Relaxed structures from a DFT study of P substituting for Si at the (111) twin boundary in MnP-type NiSi

They can include metastable forms and reference structures, such as a clean host or a free molecule. Learned potentials proposed many of the starting structures, and made any amorphous part.

A periodic cell (Ni120PSi119), relaxed in r2SCAN with the first 42 atoms held:
240
Lattice="10.3848 6.2326 0 -7.9396 6.2326 0 0 0 25.4229" pbc="T T T"
Ni 0.103 1.314 0
Ni -0.793 5.013 0
Ni 5.316 5.013 0
Ni -1.729 7.547 0
Ni 4.38 7.547 0
Ni 3.484 11.246 0
Si -4.029 7.242 1.133
Si 2.079 7.241 1.133
Si 8.188 7.241 1.133
Ni 2.18 2.553 1.3
Si -0.035 3.245 1.3
Si -2.482 4.264 1.333
Si 3.626 4.264 1.333
Ni 0.349 8.785 1.3
Ni 6.457 8.785 1.3
Si -1.867 9.478 1.3
Si 4.241 9.478 1.3
Si 1.794 10.497 1.333
Ni -4.705 5.041 1.553
Ni 1.403 5.041 1.553
Ni 7.512 5.041 1.553
Si -6.441 6.582 1.653
Si -0.333 6.581 1.653
Si 5.776 6.581 1.653
Si -6.441 6.582 23.769
Si -0.333 6.581 23.769
Si 5.776 6.581 23.769
Ni -4.705 5.041 23.87
Ni 1.403 5.041 23.87
Ni 7.512 5.041 23.87
Ni 2.18 2.553 24.123
Si -0.035 3.245 24.123
Si -2.482 4.264 24.09
Si 3.626 4.264 24.09
Ni 0.349 8.785 24.123
Ni 6.457 8.785 24.123
Si -1.867 9.478 24.123
Si 4.241 9.478 24.123
Si 1.794 10.497 24.09
Si -4.029 7.242 24.29
Si 2.079 7.241 24.29
Si 8.188 7.241 24.29
Ni -2.556 6.247 2.488
Ni 3.554 6.247 2.486
Ni 9.661 6.248 2.487
Ni -1.698 2.528 2.757
Ni -3.529 8.76 2.756
Ni 2.579 8.761 2.756
Si 2.135 2.178 3.504
Si 0.303 8.411 3.502
Si 6.411 8.412 3.503
Ni 0.422 3.696 3.674
Ni -1.409 9.931 3.671
Ni 4.697 9.931 3.675
Si -4.292 5.481 3.81
Si 1.816 5.481 3.805
Si 7.923 5.484 3.809
Si -1.829 4.498 3.89
Si 4.281 4.498 3.89
Si 2.448 10.733 3.889
Ni -6.524 6.246 4.006
Ni -0.416 6.243 4.001
Ni 5.69 6.245 4.003
Si -2.136 7.77 4.247
Si 3.97 7.771 4.249
Si -0.308 1.536 4.251
Ni -4.393 7.48 4.991
Ni 1.714 7.484 4.987
Ni 7.82 7.482 4.992
Ni -3.549 3.741 5.244
Ni 2.565 3.739 5.244
Ni 0.728 9.976 5.243
Si 0.304 3.435 5.957
Si -1.532 9.67 5.956
Si 4.578 9.671 5.96
Ni -1.399 4.967 6.177
Ni 4.699 4.966 6.182
Ni 2.874 11.204 6.177
Si -6.117 6.743 6.323
Si -0.008 6.737 6.316
Si 6.096 6.735 6.318
Si -3.658 5.732 6.396
Si 2.445 5.742 6.371
Si 8.558 5.735 6.392
Ni -0.434 1.269 6.543
Ni -2.261 7.495 6.534
Ni 3.84 7.501 6.54
Si -2.142 2.8 6.754
Si 3.974 2.787 6.753
Si 2.132 9.033 6.752
Ni 1.707 2.504 7.489
Ni -0.133 8.728 7.472
Ni 5.978 8.723 7.473
Ni -5.384 4.988 7.721
Ni 0.743 4.985 7.734
Ni 6.839 4.984 7.717
Si -1.538 4.699 8.463
Si 4.595 4.708 8.461
Si 2.746 10.927 8.464
Ni -3.263 6.227 8.714
Ni 2.845 6.199 8.717
Ni 8.957 6.213 8.71
Si -0.019 1.714 8.832
Si -1.87 7.979 8.822
Si 4.259 7.955 8.827
Si -5.495 6.972 8.915
Si 0.604 7.002 8.896
Si 6.728 6.982 8.906
Ni -2.259 2.536 9.04
Ni 2.015 8.765 9.037
Ni 3.799 2.57 9.06
Si -3.977 4.053 9.21
P 2.127 4.077 9.168
Si 0.3 10.283 9.212
Ni -0.124 3.705 9.945
Ni 5.957 3.707 9.962
Ni 4.136 9.931 9.955
Ni -7.229 6.209 10.239
Ni -1.117 6.22 10.22
Ni 4.988 6.211 10.234
Si -3.335 5.879 11.061
Si 2.776 5.902 11.073
Si 8.876 5.877 11.06
Ni 1.036 7.418 11.149
Ni -5.072 7.415 11.17
Ni 7.147 7.423 11.16
Ni 2.102 3.688 11.321
Si 0.654 1.969 11.39
Si -1.79 2.988 11.408
Si 4.315 2.974 11.434
Ni -4.01 3.676 11.411
Si -1.188 8.197 11.379
Si 4.924 8.2 11.383
Si 2.475 9.215 11.412
Ni 0.258 9.907 11.414
Si -5.746 5.214 11.583
Si 0.35 5.221 11.587
Si 6.471 5.224 11.585
Ni -1.039 1.217 12.709
Ni -1.943 4.913 12.714
Ni 4.165 4.915 12.704
Ni -2.871 7.444 12.72
Ni 3.236 7.457 12.722
Ni 2.337 11.148 12.709
Si -5.747 5.218 13.848
Si 0.354 5.231 13.845
Si 6.471 5.221 13.848
Si -1.8 2.983 14.012
Si 4.305 2.985 14.021
Ni -4.014 3.677 14.013
Ni 2.084 3.682 13.964
Si -1.181 8.2 14.047
Si 2.478 9.224 14.018
Ni 0.263 9.912 14.012
Si 0.647 1.958 14.051
Si 4.927 8.199 14.051
Ni -5.07 7.421 14.263
Ni 1.041 7.424 14.266
Ni 7.148 7.421 14.263
Si -3.336 5.879 14.372
Si 2.773 5.879 14.361
Si 8.886 5.882 14.366
Ni -7.217 6.212 15.205
Ni -1.113 6.217 15.204
Ni 4.996 6.214 15.2
Ni -0.134 3.702 15.463
Ni 5.971 3.702 15.47
Ni 4.143 9.935 15.475
Si 2.14 4.045 16.189
Si -3.967 4.052 16.217
Si 0.307 10.284 16.216
Ni -2.258 2.531 16.384
Ni 3.856 2.529 16.389
Ni 2.02 8.766 16.386
Si -5.479 6.98 16.522
Si 0.627 6.982 16.522
Si 6.733 6.98 16.521
Si -0.008 1.731 16.6
Si -1.836 7.964 16.604
Si 4.268 7.96 16.602
Ni -3.248 6.217 16.718
Ni 2.857 6.213 16.708
Ni 8.965 6.218 16.715
Si -1.526 4.69 16.961
Si 4.578 4.69 16.961
Si 2.748 10.925 16.965
Ni -5.379 4.983 17.704
Ni 0.733 4.979 17.693
Ni 6.836 4.982 17.703
Ni 1.712 2.49 17.947
Ni -0.119 8.72 17.958
Ni 5.986 8.72 17.955
Si -2.139 2.793 18.67
Si 3.97 2.793 18.674
Si 2.139 9.028 18.672
Ni -0.431 1.264 18.885
Ni -2.262 7.496 18.888
Ni 3.845 7.495 18.886
Si -3.656 5.73 19.03
Si 2.451 5.728 19.024
Si 8.56 5.73 19.028
Si -6.114 6.733 19.106
Si -0.006 6.726 19.104
Si 6.1 6.73 19.107
Ni -1.4 4.963 19.248
Ni 4.707 4.964 19.248
Ni 2.877 11.198 19.251
Si 0.309 3.434 19.461
Si -1.524 9.667 19.466
Si 4.583 9.666 19.466
Ni -3.543 3.739 20.181
Ni 2.565 3.74 20.18
Ni 0.735 9.973 20.182
Ni -4.392 7.478 20.434
Ni 1.715 7.477 20.43
Ni 7.824 7.478 20.432
Si -0.305 1.536 21.173
Si -2.136 7.769 21.175
Si 3.971 7.768 21.174
Ni -6.521 6.243 21.421
Ni -0.413 6.242 21.42
Ni 5.694 6.242 21.422
Si -1.825 4.498 21.534
Si 4.283 4.498 21.534
Si 2.452 10.732 21.535
Si -4.29 5.479 21.614
Si 1.818 5.479 21.613
Si 7.926 5.48 21.614
Ni 0.424 3.695 21.749
Ni -1.406 9.928 21.753
Ni 4.701 9.927 21.752
Si 2.136 2.177 21.92
Si 0.306 8.408 21.92
Si 6.413 8.408 21.92
Ni -1.697 2.527 22.666
Ni -3.529 8.76 22.667
Ni 2.579 8.759 22.666
Ni -2.555 6.247 22.936
Ni 3.553 6.246 22.936
Ni 9.662 6.247 22.936

A periodic cell (Ni120PSi119), relaxed in r2SCAN with the first 42 atoms held:
240
Lattice="10.3848 6.2326 0 -7.9396 6.2326 0 0 0 25.4229" pbc="T T T"
Ni 0.103 1.314 0
Ni -0.793 5.013 0
Ni 5.316 5.013 0
Ni -1.729 7.547 0
Ni 4.38 7.547 0
Ni 3.484 11.246 0
Si -4.029 7.242 1.133
Si 2.079 7.241 1.133
Si 8.188 7.241 1.133
Ni 2.18 2.553 1.3
Si -0.035 3.245 1.3
Si -2.482 4.264 1.333
Si 3.626 4.264 1.333
Ni 0.349 8.785 1.3
Ni 6.457 8.785 1.3
Si -1.867 9.478 1.3
Si 4.241 9.478 1.3
Si 1.794 10.497 1.333
Ni -4.705 5.041 1.553
Ni 1.403 5.041 1.553
Ni 7.512 5.041 1.553
Si -6.441 6.582 1.653
Si -0.333 6.581 1.653
Si 5.776 6.581 1.653
Si -6.441 6.582 23.769
Si -0.333 6.581 23.769
Si 5.776 6.581 23.769
Ni -4.705 5.041 23.87
Ni 1.403 5.041 23.87
Ni 7.512 5.041 23.87
Ni 2.18 2.553 24.123
Si -0.035 3.245 24.123
Si -2.482 4.264 24.09
Si 3.626 4.264 24.09
Ni 0.349 8.785 24.123
Ni 6.457 8.785 24.123
Si -1.867 9.478 24.123
Si 4.241 9.478 24.123
Si 1.794 10.497 24.09
Si -4.029 7.242 24.29
Si 2.079 7.241 24.29
Si 8.188 7.241 24.29
Ni -2.555 6.248 2.486
Ni 3.553 6.247 2.487
Ni 9.662 6.247 2.486
Ni -1.698 2.527 2.756
Ni -3.529 8.76 2.758
Ni 2.58 8.76 2.756
Si 2.136 2.177 3.503
Si 0.304 8.41 3.502
Si 6.414 8.409 3.504
Ni 0.424 3.696 3.671
Ni -1.407 9.93 3.673
Ni 4.702 9.93 3.67
Si -4.291 5.483 3.809
Si 1.817 5.481 3.808
Si 7.926 5.481 3.809
Si -1.827 4.499 3.888
Si 4.282 4.499 3.889
Si 2.451 10.731 3.887
Ni -6.523 6.244 4
Ni -0.415 6.244 4
Ni 5.694 6.243 4.001
Si -0.307 1.535 4.248
Si 3.973 7.77 4.247
Si -2.137 7.77 4.251
Ni -4.393 7.481 4.991
Ni 1.717 7.481 4.987
Ni 7.823 7.478 4.993
Ni -3.544 3.743 5.242
Ni 2.565 3.741 5.242
Ni 0.735 9.973 5.24
Si 0.303 3.435 5.954
Si -1.524 9.671 5.959
Si 4.58 9.67 5.955
Ni -1.403 4.968 6.173
Ni 4.707 4.966 6.177
Ni 2.872 11.199 6.175
Si -6.119 6.732 6.312
Si -0.009 6.736 6.31
Si 6.097 6.735 6.316
Si -3.657 5.735 6.396
Si 2.451 5.734 6.39
Si 8.555 5.729 6.398
Ni -0.436 1.265 6.537
Ni -2.264 7.503 6.541
Ni 3.844 7.501 6.535
Si -2.139 2.798 6.752
Si 3.969 2.798 6.753
Si 2.138 9.029 6.753
Ni 1.706 2.492 7.464
Ni -0.117 8.725 7.463
Ni 5.986 8.727 7.465
Ni -5.382 4.984 7.717
Ni 0.722 4.987 7.71
Ni 6.827 4.983 7.728
Si -1.526 4.699 8.462
Si 4.576 4.704 8.466
Si 2.744 10.928 8.464
Ni -3.246 6.227 8.711
Ni 2.853 6.23 8.701
Ni 8.961 6.217 8.711
Si -0.006 1.728 8.823
Si -1.829 7.978 8.827
Si 4.27 7.97 8.822
Si -5.482 6.983 8.885
Si 0.621 6.986 8.894
Si 6.732 6.99 8.896
Ni -2.254 2.538 9.036
Ni 3.855 2.538 9.035
Ni 2.013 8.772 9.041
Si -3.969 4.056 9.202
Si 2.135 4.063 9.187
Si 0.283 10.278 9.216
Ni -0.127 3.704 9.951
Ni 5.919 3.696 10.018
Ni 4.14 9.94 9.954
Ni -7.206 6.218 10.224
Ni -1.107 6.221 10.23
Ni 5.003 6.222 10.225
Si -3.323 5.859 11.05
Si 2.778 5.887 11.036
Si 8.898 5.882 11.054
Ni -5.044 7.429 11.141
Ni 7.161 7.432 11.149
Ni 1.052 7.417 11.152
Si 0.652 1.966 11.379
P 4.275 2.939 11.417
Si -1.789 2.988 11.41
Ni -4.007 3.677 11.407
Ni 2.118 3.668 11.397
Si -1.155 8.185 11.397
Si 4.932 8.203 11.376
Si 2.483 9.213 11.41
Ni 0.26 9.912 11.417
Si -5.74 5.223 11.582
Si 0.374 5.215 11.578
Si 6.499 5.256 11.582
Ni -1.036 1.215 12.712
Ni 4.158 4.847 12.66
Ni -1.932 4.919 12.713
Ni 3.249 7.434 12.706
Ni -2.892 7.462 12.691
Ni 2.342 11.141 12.712
Si -5.738 5.217 13.847
Si 0.37 5.216 13.843
Si 6.477 5.21 13.845
Si 0.653 1.956 14.047
Si -1.794 2.981 14.014
Ni -4.007 3.672 14.009
Ni 2.092 3.669 14.011
Si -1.183 8.189 14.038
Si 4.934 8.188 14.046
Si 2.487 9.206 14.009
Ni 0.272 9.899 14.019
Si 4.301 2.971 14.051
Ni -5.064 7.411 14.289
Ni 1.048 7.41 14.26
Ni 7.154 7.413 14.267
Si -3.323 5.882 14.358
Si 2.792 5.864 14.351
Si 8.89 5.873 14.366
Ni -7.215 6.208 15.203
Ni -1.103 6.207 15.2
Ni 5.008 6.208 15.207
Ni -0.13 3.696 15.469
Ni 5.976 3.694 15.47
Ni 4.146 9.927 15.465
Si -3.966 4.047 16.214
Si 2.147 4.043 16.215
Si 0.311 10.281 16.218
Ni -2.252 2.529 16.383
Ni 3.86 2.52 16.406
Ni 2.022 8.761 16.379
Si -5.482 6.973 16.535
Si 0.632 6.975 16.52
Si 6.74 6.979 16.526
Si -0.003 1.726 16.602
Si -1.829 7.953 16.596
Si 4.272 7.959 16.601
Ni -3.248 6.213 16.71
Ni 2.863 6.211 16.706
Ni 8.97 6.214 16.715
Si -1.524 4.688 16.96
Si 4.583 4.687 16.964
Si 2.754 10.918 16.96
Ni -5.375 4.975 17.706
Ni 0.734 4.977 17.702
Ni 6.84 4.979 17.704
Ni 1.712 2.485 17.958
Ni -0.118 8.717 17.954
Ni 5.99 8.718 17.956
Si -2.137 2.792 18.67
Si 3.972 2.794 18.684
Si 2.14 9.023 18.668
Ni -0.429 1.262 18.888
Ni -2.262 7.495 18.884
Ni 3.848 7.493 18.886
Si -3.653 5.728 19.028
Si 2.455 5.728 19.026
Si 8.562 5.729 19.029
Si -6.114 6.726 19.11
Si -0.005 6.726 19.105
Si 6.104 6.728 19.109
Ni -1.399 4.962 19.248
Ni 2.877 11.193 19.248
Ni 4.71 4.963 19.252
Si 0.307 3.432 19.466
Si -1.522 9.665 19.465
Si 4.584 9.662 19.466
Ni -3.541 3.738 20.181
Ni 2.565 3.739 20.184
Ni 0.736 9.97 20.18
Ni -4.391 7.475 20.436
Ni 1.717 7.476 20.431
Ni 7.826 7.477 20.433
Si -0.303 1.535 21.175
Si -2.135 7.767 21.174
Si 3.973 7.766 21.175
Ni -6.521 6.241 21.422
Ni -0.413 6.242 21.42
Ni 5.696 6.241 21.422
Si -1.824 4.498 21.534
Si 4.284 4.498 21.536
Si 2.452 10.729 21.535
Si -4.29 5.477 21.615
Si 1.818 5.48 21.614
Si 7.927 5.478 21.613
Ni 0.425 3.694 21.753
Ni -1.405 9.926 21.752
Ni 4.702 9.926 21.752
Si 2.137 2.175 21.921
Si 0.307 8.407 21.92
Si 6.414 8.407 21.921
Ni -1.697 2.527 22.666
Ni -3.528 8.759 22.667
Ni 2.58 8.759 22.666
Ni -2.555 6.246 22.936
Ni 3.554 6.246 22.936
Ni 9.662 6.246 22.935

A slab (Ni120PSi119), relaxed in r2SCAN with the first 42 atoms held:
240
Lattice="10.3848 6.2326 0 -7.9396 6.2326 0 0 0 37.08" pbc="T T F"
Si -6.46 6.604 17.323
Si -0.352 6.603 17.323
Si 5.756 6.603 17.323
Ni -4.723 5.061 17.432
Ni 1.385 5.062 17.432
Ni 7.494 5.061 17.432
Si -2.501 4.282 17.643
Si 3.607 4.282 17.643
Si 1.776 10.515 17.643
Ni 2.162 2.571 17.686
Si -0.055 3.265 17.675
Ni 0.33 8.804 17.686
Ni 6.438 8.804 17.686
Si -1.886 9.498 17.675
Si 4.222 9.498 17.675
Si -4.05 7.264 17.844
Si 2.059 7.263 17.844
Si 8.167 7.263 17.844
Ni 0.085 1.333 18.978
Ni -0.811 5.036 18.977
Ni 5.298 5.035 18.977
Ni -1.746 7.565 18.978
Ni 4.362 7.565 18.978
Ni 3.466 11.268 18.977
Si -4.04 7.27 20.108
Si 2.068 7.269 20.108
Si 8.176 7.269 20.108
Ni 2.168 2.575 20.275
Si -0.048 3.268 20.272
Si -2.494 4.283 20.309
Si 3.614 4.283 20.309
Ni 0.337 8.808 20.275
Ni 6.445 8.808 20.275
Si -1.879 9.5 20.272
Si 4.229 9.5 20.272
Si 1.783 10.516 20.309
Ni -4.713 5.064 20.511
Ni 1.395 5.064 20.511
Ni 7.504 5.064 20.511
Si -6.449 6.605 20.629
Si -0.341 6.605 20.629
Si 5.767 6.605 20.629
Ni -0.961 1.001 6.497
Ni -2.793 7.234 6.497
Ni 3.315 7.234 6.497
Ni -1.703 4.9 6.86
Ni 4.405 4.9 6.859
Ni 2.574 11.133 6.86
Si -5.632 5.255 7.184
Si 0.476 5.255 7.184
Si 6.584 5.255 7.184
Si 0.715 1.934 7.528
Si -1.793 2.803 7.472
Si 4.315 2.804 7.473
Si -1.116 8.167 7.528
Si 4.992 8.167 7.528
Si 2.483 9.036 7.472
Ni -3.953 3.651 7.609
Ni 2.155 3.65 7.609
Ni 0.323 9.883 7.609
Ni -5.076 7.371 7.868
Ni 1.032 7.371 7.868
Ni 7.14 7.371 7.868
Si -3.357 5.818 8.052
Si 2.751 5.818 8.052
Si 8.859 5.818 8.052
Ni -7.154 6.218 8.805
Ni -1.046 6.218 8.805
Ni 5.062 6.218 8.805
Ni -0.142 3.713 8.913
Ni 5.967 3.714 8.914
Ni 4.135 9.946 8.914
Si -4.02 4.028 9.793
Si 2.088 4.028 9.793
Si 0.257 10.261 9.793
Ni -2.258 2.537 9.916
Ni 3.85 2.537 9.916
Ni 2.019 8.77 9.915
Si 0.001 1.759 10.108
Si -5.479 6.99 10.109
Si 0.629 6.99 10.109
Si 6.737 6.99 10.109
Si -1.831 7.992 10.108
Si 4.277 7.992 10.108
Ni -3.24 6.221 10.314
Ni 2.868 6.221 10.314
Ni 8.976 6.221 10.314
Si -1.516 4.674 10.48
Si 4.592 4.674 10.48
Si 2.761 10.906 10.48
Ni -5.393 4.996 11.281
Ni 0.715 4.997 11.281
Ni 6.823 4.996 11.281
Ni 1.69 2.502 11.529
Ni -0.142 8.734 11.529
Ni 5.966 8.734 11.529
Si -2.161 2.816 12.206
Si 3.947 2.816 12.206
Si 2.116 9.048 12.206
Ni -0.445 1.293 12.438
Ni -2.277 7.526 12.439
Ni 3.831 7.526 12.439
Si -3.676 5.76 12.604
Si 2.432 5.76 12.603
Si 8.54 5.76 12.603
Si -6.138 6.749 12.669
Si -0.029 6.749 12.669
Si 6.079 6.749 12.669
Ni -1.429 4.984 12.79
Ni 4.679 4.984 12.79
Ni 2.848 11.217 12.79
Si 0.28 3.454 13.023
Si -1.552 9.686 13.023
Si 4.556 9.686 13.023
Ni -3.561 3.759 13.736
Ni 2.547 3.759 13.736
Ni 0.716 9.992 13.736
Ni -4.411 7.508 13.989
Ni 1.697 7.508 13.989
Ni 7.806 7.508 13.989
Si -0.323 1.558 14.729
Si -2.155 7.79 14.73
Si 3.953 7.79 14.729
Ni -6.545 6.265 14.98
Ni -0.437 6.265 14.98
Ni 5.672 6.265 14.98
Si -1.846 4.519 15.084
Si 4.263 4.519 15.084
Si 2.432 10.751 15.084
Si -4.31 5.504 15.171
Si 1.798 5.504 15.171
Si 7.906 5.504 15.17
Ni 0.403 3.722 15.306
Ni -1.428 9.955 15.307
Ni 4.68 9.955 15.307
Si 2.115 2.202 15.479
Si 0.284 8.434 15.48
Si 6.392 8.434 15.48
Ni -1.718 2.548 16.219
Ni -3.549 8.78 16.219
Ni 2.559 8.78 16.219
Ni -2.574 6.267 16.495
Ni 3.534 6.267 16.494
Ni 9.642 6.267 16.494
Ni 3.548 6.271 21.45
Ni -2.562 6.269 21.453
Ni 9.656 6.269 21.452
Ni -1.707 2.551 21.735
Ni -3.54 8.784 21.736
Ni 2.569 8.783 21.734
Si 2.124 2.197 22.474
Si 0.293 8.435 22.476
Si 6.406 8.432 22.478
Ni 0.416 3.721 22.635
Ni -1.416 9.956 22.636
Ni 4.694 9.951 22.636
Si -4.301 5.503 22.774
Si 1.806 5.507 22.77
Si 7.916 5.508 22.775
Si -1.833 4.521 22.875
Si 4.275 4.526 22.867
Si 2.444 10.753 22.87
Ni -6.536 6.263 22.976
Ni -0.429 6.267 22.978
Ni 5.682 6.268 22.978
Si -0.313 1.558 23.222
Si -2.144 7.793 23.219
Si 3.963 7.79 23.22
Ni -4.401 7.504 23.96
Ni 1.709 7.507 23.958
Ni 7.819 7.508 23.967
Ni -3.553 3.761 24.217
Ni 2.556 3.761 24.203
Ni 0.725 9.995 24.212
Si 0.291 3.452 24.923
Si -1.536 9.685 24.923
Si 4.57 9.68 24.925
Ni -1.423 4.987 25.18
Ni 4.692 4.992 25.168
Ni 2.856 11.216 25.172
Si -3.664 5.759 25.343
Si 2.443 5.759 25.329
Si 8.557 5.762 25.343
Si -6.118 6.735 25.288
Si -0.01 6.743 25.287
Si 6.101 6.747 25.295
Ni -0.425 1.296 25.517
Ni -2.257 7.526 25.511
Ni 3.847 7.519 25.514
Si -2.151 2.818 25.737
Si 3.961 2.82 25.713
Si 2.126 9.046 25.727
Ni 1.709 2.491 26.421
Ni -0.125 8.733 26.431
Ni 5.977 8.732 26.441
Ni -5.37 4.975 26.663
Ni 0.743 4.976 26.654
Ni 6.848 4.982 26.66
Si -1.487 4.68 27.498
Si 4.608 4.684 27.475
Si 2.766 10.912 27.479
Ni -3.209 6.209 27.618
Ni 2.886 6.205 27.619
Ni 9 6.221 27.623
Si 0.028 1.758 27.844
Si -1.795 7.959 27.837
Si 4.298 7.959 27.835
Si -5.477 6.952 27.857
Si 0.626 6.951 27.853
Si 6.734 6.954 27.877
Ni -2.243 2.505 28.005
Ni 3.87 2.495 27.97
Ni 2.021 8.731 27.996
Si 2.151 4.03 28.15
Si -3.956 4.058 28.176
Si 0.315 10.295 28.169
Ni -0.1 3.748 29.018
Ni 5.994 3.719 28.952
Ni 4.163 9.949 28.953
Ni -7.191 6.202 29.238
Ni -1.071 6.205 29.259
Ni 5.011 6.201 29.258
Si -3.226 5.899 30.006
Si 2.827 5.867 29.977
Si 8.989 5.886 30.005
Ni 1.002 7.321 30.091
Ni -5.093 7.38 30.082
Ni 7.122 7.357 30.105
Si 4.311 2.804 30.333
Ni -3.921 3.624 30.342
Ni 2.155 3.64 30.328
Si 2.499 8.961 30.348
Ni 0.365 9.834 30.329
Si 0.604 1.949 30.385
Si -1.785 2.773 30.369
Si -1.24 8.212 30.395
Si 4.885 8.21 30.395
Si -5.515 5.227 30.589
Si 6.705 5.204 30.604
P 0.577 5.232 30.711
